Computed values

DFT-HSE06 predicts that ScAgCuIn (F-43m, no. 216) has a DOS within ~0.2 eV of EF of 0.300 states/eV per atom and an average Fermi velocity of 7.320 10⁵ m/s.
r²SCAN-L gives ZrPtPdZn (I-4m2, no. 119) a DOS within ~0.2 eV of EF of 0.426 states/eV per atom and an average Fermi velocity of 2.610 10⁵ m/s.